Computed values

## gas-phase dissociative electron attachment e⁻ + Nb(OMe)3 → Nb(OMe)2⁻ + OCH3
r2SCAN-D4//ωB97X-D3(BJ) results
remark: not checked against measurements
thermochemical threshold energy at 0 K: 3.51 eV

## a-SiO2 with 4.1 surface OH sites per nm², band of the O-H stretch of OH bonded to Si (one mode per cell) at the reacting site after the step O-H* + O-SiMe2(NMe2)* → (O)2SiMe2* + HNMe2 (earlier: SiMe2(NMe2)2 binds at O-H and loses NMe2 as HNMe2), cell area 1.5 nm²
r2SCAN+rVV10 results
remark: such values missed their lab check in r2SCAN+rVV10; one small patch, and a learned potential made the glass; the product may have lower forms
harmonic wavenumber: 3841 cm-1
anharmonic wavenumber (Morse estimate): 3653 cm-1
harmonic wavenumber with D in place of H: 2797 cm-1

## a-HfO2 slab with 6.7 surface OH per nm², reaction C3H9OSi* + H* → C3H10OSi at a full inhibitor layer of (diethylamino)trimethylsilane (bound by SiMe3(NEt2) + H* → SiC3H9* + C4H11N; 2.5 per nm²), 1.19 nm² supercell
ωB97M-V//r2SCAN+rVV10 results
remark: r2SCAN+rVV10 missed its lab check on layers' densities and losses; one patch of a glass that a learned potential made
activation barrier: 1.29 eV
reaction energy (to the adsorbed products): 1.10 eV
reaction energy (to the separated products): 2.05 eV
desorption energy of the gaseous product: 0.95 eV

## the gas-phase reaction Cu(dmamp) → Cu + dmamp, dmamp: 1-dimethylamino-2-methyl-2-propoxo
a collision-limit estimate on r2SCAN-D4//PBE0-D3(BJ) results
remark: not checked against measurements
log10 of an upper bound on the high-pressure rate constant in s⁻¹ (200 °C): -13.4
log10 of an upper bound on the high-pressure rate constant in s⁻¹ (300 °C): -8.0
log10 of an upper bound on the high-pressure rate constant in s⁻¹ (400 °C): -4.2

## N_Ni defect 4.0 Å beneath the Ni/Si-terminated (111) surface of NiSi, lattice constants ordered b < a < c, nitrogen displaced from the site upon relaxation
BEEF-vdW on rescaled rev-vdW-DF2 geometries results
remark: the same calculation in rev-vdW-DF2 missed its lab check on pure metals
substitution energy (N taken from gaseous NH3 minus 3/2 H2, Ni returned to ferromagnetic solid Ni): 2.61 eV

## Zr(NEtMe)4 adsorbed on bare Co(0001), undissociated, 0.68 molecules/nm²
r2SCAN+rVV10 results
shortest bond from adsorbate Zr to surface Co: 3.05 Å
shortest bond from adsorbate N to surface Co: 2.10 Å
largest change in Zr-N bond length on adsorption: 0.109 Å
largest change in C-N bond length on adsorption: 0.039 Å
largest change in C-H bond length on adsorption: 0.023 Å

## an isolated pair of neutral Cu and Lu atoms, lowest electronic state found, head-on collision, by centre-of-mass energy
scalar-relativistic PBE0 results
remark: not checked against measurements
distance of closest approach (at 1000 eV): 0.644 Å
distance of closest approach (at 3000 eV): 0.4695 Å

## gas-phase dissociative electron attachment e⁻ + HfCl2(OiPr) → HfCl(OiPr)⁻ + Cl
PBE0-D3(BJ)//ωB97X-D3(BJ) results
remark: not checked against measurements
thermochemical threshold energy at 0 K: 4.48 eV

## Cl atom loss from gaseous NH2Cl to form NH2
r2SCAN-D4//ωB97X-D3(BJ) results
remark: not checked against measurements
bond dissociation energy at 0 K: 2.45 eV

## gaseous SiF(NHMe), name: fluoro(methylamido)silicon
PBE0-D3(BJ)//ωB97X-D3(BJ) results
remark: not checked against measurements
vertical ionization energy: 9.36 eV
adiabatic ionization energy: 8.92 eV

## otherwise clean Si(001)-2×1 with its in-plane lattice constant strained by −1.5%, reaction GeH3* → GeH2* + H* (decomposition of an adsorbed fragment; the group's H moves to a surface Si atom that is three or more bonds from its site, and its Ge atom bonds to a surface Si atom that is bonded to its site) at the two atoms of one dimer (Si-GeH3 and Si-H), 2.29 nm² surface cell
HSE06-D3(BJ)//r2SCAN+rVV10 results
remark: not checked against measurements; a bare dimer is flat rather than buckled in some state; its electronic state is in doubt
reaction energy (to the product, at the best site found): -0.74 eV

## rutile cell of 8 TiO2 formula units in which 2 Al and 2 Ta occupy Ti sites, lowest arrangement found, stress-free, space group Imma
DD-PBE0 on r2SCAN+rVV10 geometries results
remark: not checked against measurements
calculated band gap: 3.61 eV

## Mo(110) (clean surface), reaction [C4H10O3P]* + Mo(CO)6 → [C4H10O3P]Mo(CO)5* + CO at a full inhibitor layer of butylphosphonic acid (bound by BuPO3H2 → PC4H10O3* + ½ H2; 5.9 per nm²), less one molecule per cell,, cell footprint 1.54 nm², gas pressure set to 10 Pa
transition-state theory on rev-vdW-DF2//r2SCAN+rVV10 results
remark: not checked against measurements; from a constrained structure, not a true saddle; the final products' energy is unknown; the reference layer relaxed to a lower form; with estimated vibrations
log10 of the net rate per site in s⁻¹, ignoring competing reactions (150 °C): -70.5
log10 of the net rate per site in s⁻¹, ignoring competing reactions (250 °C): -57.7
log10 of the net rate per site in s⁻¹, ignoring competing reactions (350 °C): -49.0

## a-SiC:H with 42 at.% H (modeled as Si40C44H60), reaction Si-H + H2 → Si-H + H2 of one molecule with one Si-H bond, for a single site chosen for its low-energy transition state, bond length 1.49 Å, the Si under attack bound to 1 H and 3 C and the departing H to 1 Si
rev-vdW-DF2 on r2SCAN+rVV10 geometries results
remark: the same calculation in r2SCAN+rVV10 missed its lab check on reaction energies; the glass is a bond-switching model; an exchange, so it measures only a rearrangement of the glass
reaction energy (from the free gas and the empty glass, with the by-product removed to the gas, negative if favourable): 0.00 eV

## β-Si3N4 in P63/m, Ti on Si's site next to a vacancy of N, charge -3, spin 1, on the N site with 3 Si at a mean 1.74 Å, about Cs symmetry, nucleus: Si with 4 N at 1.67 to 1.74 Å, 4.96 Å from the atom with the most spin, mean of 2 alike
HSE06 hybrid DFT results
remark: the ground state is unsure
net spin on the atom (in its Voronoi cell): 0.005 electrons
net s spin on the atom (in its PAW sphere): 0.002 electrons
net p spin on the atom (in its PAW sphere): 0.002 electrons

## wurtzite AlN doped with Sc (16.7% of all cation sites), with the dopants restricted to alternating c-planes, relaxed lattice, Al40Sc8N48 simulation cell, single ferroelectric domain
DFT-LDA results
elastic constant C11: 346 GPa
elastic constant C12: 147 GPa
elastic constant C13: 129 GPa
elastic constant C33: 284 GPa
elastic constant C44: 102 GPa